Computed values

With r2SCAN+SOC, we obtain for a Ta₂AuAl(100) slab (space group I4/mmm) (7.8 Å thick film) an electronic DOS in a window of about ±0.2 eV centered on the Fermi energy of 0.661 states/eV per atom.
Calculations on Br replacing Se (Br_Se) in CuGa₂AsSe₂ (space group I4̄m2) (1 of 10 replaced) with vdW-DF2 (remark: doubtful: it includes the strain energy of another functional's geometry) yield a substitution energy of 0.07 eV.
Calculations on Ta9Mo (space group C2/m) with HSE06 yield a V/N of 17.8 Å^3/atom.
With r2SCAN, we obtain for a neutral B vacancy (V_B) in InGaB₂N₄ (space group I4̄2m) (32-atom supercell) a calculated largest gap near E_F of 1.859 eV and a calculated energy gap between occupied and unoccupied states of 0.000 eV.
Calculations on Pt replacing Mn (Pt_Mn) in magnesium manganite (MgMn₂O₄) (space group Fddd) (1 of 8 replaced) with HSE06 yield a calculated largest gap near E_F of 2.377 eV, a calculated energy gap between occupied and unoccupied states of 2.377 eV, a total spin moment per cell of 3 μB and a largest single-site spin moment (m_max) of 3.485 μB.
With PBEsol, we obtain for a MgCdZnS₃(101̄0) slab (space group P6₃mc) (10.3 Å thick film) a specific surface energy of 0.75 J m-2.
Calculations on a GdPt₂In(101̄0) slab (space group P6₃/mmc) (3.9 Å thick film) with HSE06 yield a magnetic moment per atom of 1.83 μB per atom.
Calculations on Al replacing Zn (Al_Zn) in BaMgZn₂Ga₂ (space group P3̄m1) (1 of 18 replaced) with r2SCAN+SOC yield a substitution energy of 0.12 eV.
Calculations on Na replacing Zr (Na_Zr) in CrB-type ZrAl (space group Cmcm) (1 of 12 replaced) with optB88-vdW yield an electronic DOS in a window of about ±0.4 eV centered on the Fermi energy of 0.788 states/eV per atom.
With AM05, we obtain for a La₂NiGaSi₂(100) slab (space group Imm2) (4.1 Å thick film) an electronic DOS in a window of about ±0.2 eV centered on the Fermi energy of 0.775 states/eV per atom.
Calculations on Nb₂WGe₂ (space group P4/mbm) with r2SCAN yield an elastic constant C33 of 275.0 GPa, an elastic constant C44 of 133.2 GPa, a ν_H of 0.282, an aggregate compressional wave velocity V_P of 5.720 km/s, a polycrystalline transverse sound velocity of 3.152 km/s and a Θ_D (elastic) of 413.6 K.
With r2SCAN+D3(BJ), we obtain for Hf₂SnS₆ (space group P3̄1m) an electron effective mass m* of 0.53 m_0.
Calculations on Zr replacing W (Zr_W) (site 3 of 3) in Nb₄W₃C₃N₄ (space group P3m1) (x_Zr = 16.7%) with PBEsol yield an electronic DOS in a window of about ±0.4 eV centered on the Fermi energy of 0.258 states/eV per atom.
With r2SCAN, we obtain for Si replacing Ge (Si_Ge) (next to 2 Ge, 5 Hf and 4 Mo) in Hf₅Mo₅Ge₆ (space group P321) (1 of 12 replaced) a substitution energy of -0.43 eV.
With HSE06, we obtain for an Au₄Ag(110) slab (space group C2/m) (10.3 Å thick film) an electronic DOS in a window of about ±0.2 eV centered on the Fermi energy of 0.218 states/eV per atom.
Calculations on Cu₂ZnGa₂S₅ (space group Cm) with HSE06 yield an optical transition energy (median) of 7.012 eV.
Calculations on TiTeSe₄O₁₂ (space group P1̄) with PBE0-1/3 yield a R(589 nm) of 10.95 %, an index of refraction at 589 nm of 1.989, an optical extinction coefficient at a wavelength of 589 nm of 0.000, an index of refraction at 193 nm of 2.172 and an optical extinction coefficient at a wavelength of 193 nm of 1.266.
With PBEsol+DMFT, we obtain for a film, in (100) orientation, of VRh₈ (slab thickness ca. 8 Å, Miller indices {110} referred to the underlying cubic lattice) a maximum long-time d-shell magnetic moment in the paramagnetic phase of 0.229 μB, a maximum short-time (τ = 0) d-shell moment of 1.844 μB and a QP mass enhancement of 1.258.
Calculations on PtSe (space group P6₃/mmc) with HSE06 yield a calculated E_g of 0.00 eV.
Calculations on a U₂RuC₂(001) slab (space group I4/mmm) (6.2 Å thick film) with r2SCAN (remark: doubtful) yield a magnetic moment per atom of 0.42 μB per atom.
Calculations on a Hf₂CuGe₂(001) slab (space group C2/m) (8.6 Å thick film) with HSE06 (remark: doubtful: it includes the strain energy of another functional's geometry) yield a specific surface energy of 1.85 J m-2.
Calculations on Ge substituting for N (site 2 of 2) in orthorhombic ZnSiN2 (space group Pna21) (1 in 16) with r2SCAN yield a total spin moment per cell of 1 μB and a largest single-site spin moment (m_max) of 0.199 μB.
Calculations on a CaSb(112̄0) slab (space group R3m) (4.8 Å thick film) with HISS yield an ionization potential (IP) of 4.18 eV.
With HSE06, we obtain for Mg replacing Ca (Mg_Ca) (next to 8 Au, 4 Bi and 2 Ca) in Ca₂Au₃Bi (space group P6/mmm) (x_Mg = 12.5%) (remark: doubtful) an electronic DOS in a window of about ±0.4 eV centered on the Fermi energy of 0.296 states/eV per atom.